{"compound": "F⁻-induced Ti–N scission under aqueous conditions in the TiF₃-NHTi(OH)₃ cluster model of an oxidized titanium nitride surface", "system": "3 additional explicit water molecules, 1 M etchant, pathway in which the metal first binds the incoming group", "method": "ωB97M-V/SMD//B3LYP-D4", "remark": "this method missed its lab check; no saddle was found, so a constrained structure stands in for it; includes the metal's uptake of water; the metal may hold too few waters; forms with a further bridge, which can be much lower, were left out", "Gibbs energy of the Ti–N cleavage transition state (TS2) at 25 °C measured from the reactants at infinite separation [kJ/mol]": -73.3}
{"compound": "HF-assisted hydrolysis of the Si–O bond in Si(OH)₃-OH in water", "system": "associative pathway, 3 additional explicit waters, etchant concentration 1 mol/L", "method": "ωB97M-V/C-PCM//B3LYP-D4", "remark": "this method missed its lab check; in ωB97M-V/SMD it lies below a neighboring minimum, so is no barrier from that side", "Gibbs free energy of the second transition state (H transfer) relative to the separated reactants at 25 °C [kJ/mol]": 78.4, "free energy of the H-transfer transition state TS3 relative to the isolated reactants at 25 °C [kJ/mol]": 78.8, "free energy of the fourth transition state (Si–O bond breaking with hydrogen transfer) with respect to the isolated reactants at 25 °C [kJ/mol]": 62.9}
{"compound": "aqueous reaction of water with the SiCN model cluster SiF₃-N(CH₃)₂ that breaks the Si–N bond", "system": "pure water, 3 explicit water molecules added, via the associative pathway", "method": "r2SCAN-D4/SMD//B3LYP-D4", "remark": "this method missed its lab check; in ωB97M-V/SMD it lies below a neighboring minimum, so is no barrier from that side; a structure keeps a stray imaginary mode", "Gibbs free energy of the second transition state (H transfer) relative to the separated reactants at 25 °C [kJ/mol]": 15.0}
{"compound": "wet-etch step in which HF in water breaks the In-P bond of the InP cluster model InCl₂(H₂O)-PH₂", "system": "3 additional explicit water molecules, 1 M etchant, pathway in which the metal first binds the incoming group", "method": "ωB97M-V/C-PCM//B3LYP-D4", "remark": "this method missed its lab check; no saddle was found, so a constrained structure stands in for it; includes the metal's uptake of water; the metal may hold too few waters", "ΔG(separated reactants → transition state 2) for forming the In–F bond at 25 °C [kJ/mol]": 50.9}